rhombohedral BiFeO3 in R3m / HSE06 (remark: doubtful: it includes the strain energy of another functional's geometry) / formation energy -1.39 eV/atom